crystal & space group & case & expt. & functional & remark & ionization energy [eV] \\
\hline
4H-zinc sulfide & - & (11$\bar{2}$0) facet, 3.8 Å slab & ZnS (phase not stated): ionisation energy = 7.5 eV (photothreshold) & PBE & - & 6.2 \\
ordered SnS$_{1.5}$Se$_{0.5}$ & C2/m, #12 & 2D sheet, N = 2 layers & - & TPSS & - & 6.2 \\
wurtzite AlN & P63mc & (10-10) surface, 8.1 Å film & AlN (P63mc): ionisation energy = 9.5 eV (air-exposed epitaxial film, unchanged after sputter and anneal, synchrotron ARUPS) & PBE+D4 & - & 5.6 \\
Sb$_{2}$SeTe$_{2}$ & R3m, #160 & 2D sheet, 1L & - & LDA & doubtful & 5.6 \\
ordered In$_{0.25}$Ga$_{0.25}$Al$_{0.5}$P & Cm, #8 & (010) facet, 7.9 Å slab & - & LAK & - & 6.0 \\
C & R-3 & (10-11) surface, 3.9 Å film, hydrogen-capped & - & PBE & - & 4.7 \\
ordered ZnS$_{0.75}$Se$_{0.25}$ & P3m1, #156 & (11$\bar{2}$0) facet, 5.7 Å slab & - & PBEsol & - & 6.1 \\
CaSr$_{2}$F$_{6}$ & P$\bar{3}$m1, #164 & (11$\bar{2}$0) facet, 3.9 Å slab & - & PBEsol & - & 7.1 \\
MgSiN$_{2}$ (magnesium silicon nitride) & P3m1, #156 & (11$\bar{2}$0) facet, 7.7 Å slab & - & r²SCAN & - & 4.9 \\
AlInCdO$_{4}$ & R3m, #160 & (11$\bar{2}$0) facet, 8.3 Å slab & - & PBEsol & - & 6.0 \\
TiSiO$_{4}$ (titanium orthosilicate) & Imm2, #44 & (110) facet, 9.7 Å slab & - & HSE06 & - & 7.1 \\
TiAsCl & - & 2D sheet & - & HSEsol & doubtful & 5.4 \\
ordered HfSe$_{1.5}$S$_{1.5}$ & Pm, #6 & 2D sheet, N = 3 layers & - & vdW-DF-C09 & doubtful & 5.7 \\
ordered Al$_{0.75}$Ga$_{0.25}$Te$_{0.25}$Se$_{0.25}$S$_{0.5}$ & - & 2D sheet & - & HSE06@PBE & doubtful & 5.5 \\
GaAl$_{5}$N$_{6}$ & - & film, in (10$\bar{1}$0) orientation,, film thickness ca. 9 Å, Miller–Bravais indices {11-20} in the hexagonal parent, Sc substitution at the outermost Al positions & - & optB88-vdW & - & 4.1 \\
Al$_{2}$CaGe$_{2}$ & P$\bar{3}$m1, #164 & (11$\bar{2}$0) facet, 8.4 Å slab & - & PBEsol+D3(BJ) & - & 3.9 \\